A Ga atom (bonded to 5 O; to 6 O without the defect; 2.06 Å from the defect) at an O vacancy (charge 0; the missing O was bonded to 2 In, 1 Ga and 1 Zn; nearest metals Zn at 1.5 Å, In at 1.9 Å, Ga at 2.1 Å, In at 3.0 Å and Ga at 3.6 Å) in a-InGaZnO4 (cooling rate 3 K/ps) was studied in r2SCAN meta-GGA (remark: such values missed their lab check; a learned potential made the glass; includes a lasting rearrangement of the glass; the sign means little, as η is near 1), where its gallium-71 quadrupolar coupling C_Q equals -16.8 MHz and its quadrupolar asymmetry equals 0.90.